Calculated properties

- orthorhombic BaSnGeSbAs in Pmm2: r2SCAN meta-GGA cutoff MFP giving half of the total lattice thermal conductivity at room temperature by the BTE with the r2SCAN meta-GGA 30.2 nm, four-phonon scattering rate of heat-carrying phonons normalized to their total rate at room temperature (Boltzmann equation, r2SCAN functional) 11.3 %
- monoclinic V2CrMnSi in Cm: r2SCAN meta-GGA cutoff MFP giving half of the total lattice thermal conductivity at room temperature by the BTE with the r2SCAN meta-GGA 41.3 nm, four-phonon scattering rate of heat-carrying phonons normalized to their total rate at room temperature (Boltzmann equation, r2SCAN functional) 7.0 %
- orthorhombic Bi2Se2S in Pnma: r2SCAN+rVV10 cutoff MFP giving half of the total lattice thermal conductivity at room temperature by the BTE with the r2SCAN meta-GGA 13.5 nm, direction-averaged phonon thermal conductivity of the isotopically pure crystal at room temperature from the Boltzmann transport equation with r2SCAN 0.99 W m⁻¹ K⁻¹, four-phonon scattering rate of heat-carrying phonons normalized to their total rate at room temperature (Boltzmann equation, r2SCAN functional) 8.9 %, lattice thermal conductivity along the most conductive direction at room temperature (BTE, r2SCAN) 1.61 W m⁻¹ K⁻¹
- orthorhombic GdAlO3: r2SCAN meta-GGA cutoff MFP giving half of the total lattice thermal conductivity at room temperature by the BTE with the r2SCAN meta-GGA 82.9 nm, four-phonon scattering rate of heat-carrying phonons normalized to their total rate at room temperature (Boltzmann equation, r2SCAN functional) 4.7 %
- trigonal MgBeMn2Ga4Mo3O16 in P3m1: r2SCAN meta-GGA cutoff MFP giving half of the total lattice thermal conductivity at room temperature by the BTE with the r2SCAN meta-GGA 84.9 nm, four-phonon scattering rate of heat-carrying phonons normalized to their total rate at room temperature (Boltzmann equation, r2SCAN functional) 3.5 %
- orthorhombic BaBe8As2P4 in Immm: r2SCAN+rVV10 cutoff MFP giving half of the total lattice thermal conductivity at room temperature by the BTE with the r2SCAN meta-GGA 19.9 nm, four-phonon scattering rate of heat-carrying phonons normalized to their total rate at room temperature (Boltzmann equation, r2SCAN functional) 7.0 %
- cubic LiTiPtIn in F-43m: r2SCAN meta-GGA cutoff MFP giving half of the total lattice thermal conductivity at room temperature by the BTE with the r2SCAN meta-GGA 12.0 nm, four-phonon scattering rate of heat-carrying phonons normalized to their total rate at room temperature (Boltzmann equation, r2SCAN functional) 39.3 %
- Rb2Tl2HgMn5Te8 in Pba2: r2SCAN+rVV10 cutoff MFP giving half of the total lattice thermal conductivity at room temperature by the BTE with the r2SCAN meta-GGA 3.5 nm, four-phonon scattering rate of heat-carrying phonons normalized to their total rate at room temperature (Boltzmann equation, r2SCAN functional) 27.3 %
- rhombohedral Y3RuO6 in R-3: r2SCAN meta-GGA cutoff MFP giving half of the total lattice thermal conductivity at room temperature by the BTE with the r2SCAN meta-GGA 71.8 nm, four-phonon scattering rate of heat-carrying phonons normalized to their total rate at room temperature (Boltzmann equation, r2SCAN functional) 3.0 %
- monoclinic Gd2Si2O7 in P2_1/c: r2SCAN meta-GGA cutoff MFP giving half of the total lattice thermal conductivity at room temperature by the BTE with the r2SCAN meta-GGA 24.3 nm, four-phonon scattering rate of heat-carrying phonons normalized to their total rate at room temperature (Boltzmann equation, r2SCAN functional) 6.0 %
- monoclinic SbAs3O6 in P2_1: r2SCAN+rVV10 cutoff MFP giving half of the total lattice thermal conductivity at room temperature by the BTE with the r2SCAN meta-GGA 10.6 nm, four-phonon scattering rate of heat-carrying phonons normalized to their total rate at room temperature (Boltzmann equation, r2SCAN functional) 25.7 %
- orthorhombic Ca3Ga4O9 in Cmm2: r2SCAN meta-GGA cutoff MFP giving half of the total lattice thermal conductivity at room temperature by the BTE with the r2SCAN meta-GGA 13.9 nm, four-phonon scattering rate of heat-carrying phonons normalized to their total rate at room temperature (Boltzmann equation, r2SCAN functional) 18.0 %
- hexagonal Ru2TiSn in P6_3/mmc: r2SCAN+rVV10 cutoff MFP giving half of the total lattice thermal conductivity at room temperature by the BTE with the r2SCAN meta-GGA 20.4 nm, four-phonon scattering rate of heat-carrying phonons normalized to their total rate at room temperature (Boltzmann equation, r2SCAN functional) 8.3 %, gain in phonon thermal conductivity at room temperature on removing isotope scattering (r2SCAN with a dispersion correction) 1.2 %
- rhombohedral Gd3InO6 in R-3: r2SCAN meta-GGA cutoff MFP giving half of the total lattice thermal conductivity at room temperature by the BTE with the r2SCAN meta-GGA 116.4 nm, four-phonon scattering rate of heat-carrying phonons normalized to their total rate at room temperature (Boltzmann equation, r2SCAN functional) 2.8 %, r2SCAN gain in phonon thermal conductivity at room temperature with all elements monoisotopic 0.6 %
- monoclinic La4B6O15 in C2/c: r2SCAN meta-GGA cutoff MFP giving half of the total lattice thermal conductivity at room temperature by the BTE with the r2SCAN meta-GGA 36.8 nm, four-phonon scattering rate of heat-carrying phonons normalized to their total rate at room temperature (Boltzmann equation, r2SCAN functional) 4.0 %
- rhombohedral CaAl9Bi2Sb7Te in R3m: r2SCAN meta-GGA cutoff MFP giving half of the total lattice thermal conductivity at room temperature by the BTE with the r2SCAN meta-GGA 106.1 nm, direction-averaged phonon thermal conductivity of the isotopically pure crystal at room temperature from the Boltzmann transport equation with r2SCAN 13.84 W m⁻¹ K⁻¹, four-phonon scattering rate of heat-carrying phonons normalized to their total rate at room temperature (Boltzmann equation, r2SCAN functional) 23.2 %
- BePd2S3 in I-4m2: r2SCAN meta-GGA cutoff MFP giving half of the total lattice thermal conductivity at room temperature by the BTE with the r2SCAN meta-GGA 83.2 nm, direction-averaged phonon thermal conductivity of the isotopically pure crystal at room temperature from the Boltzmann transport equation with r2SCAN 28.13 W m⁻¹ K⁻¹, four-phonon scattering rate of heat-carrying phonons normalized to their total rate at room temperature (Boltzmann equation, r2SCAN functional) 9.6 %, r2SCAN gain in phonon thermal conductivity at room temperature with all elements monoisotopic 10.7 %
- monoclinic Sr3Hg3Sb4 in P2/m: r2SCAN meta-GGA cutoff MFP giving half of the total lattice thermal conductivity at room temperature by the BTE with the r2SCAN meta-GGA 18.2 nm, four-phonon scattering rate of heat-carrying phonons normalized to their total rate at room temperature (Boltzmann equation, r2SCAN functional) 11.8 %